compound	system	method	remark	binding energy E_b of the fluorine 1s level with respect to the vacuum level of the surface without adsorbates (calibrated to one measured line) [eV]
amorphous HfO2 with a surface OH density of 6.7 nm⁻²	F atom (bonded to Si; accepting an H bond from O) of intact adsorbed SiF2, surface concentration Γ = 0.84 nm⁻²	r²SCAN ΔSCF on r²SCAN+rVV10 geometries	its lab check passed, but had no case like this; one small patch, and a learned potential made the glass	690.36